Computed values

compound & space group & system & functional & result \\
\hline
spinel cobalt rhodium oxide & - & - & r2SCAN+U and HSE06 & clamped-ion dielectric permittivity ε(∞) 6.15; ε_ion 3.94; RI 2.48; Δn 0.000; optical reflectivity at photon energies below E_g 0.181; electronic contribution to the polarizability 11.7 Å³ per formula unit \\
monoclinic KNpN2 & C2/m & calculated at 300 K & r2SCAN meta-GGA & median group velocity of heat-carrying phonons along the direction of highest thermal conductivity 2.3 km s⁻¹; median heat-carrier lifetime in the most thermally conductive direction 8.5 ps \\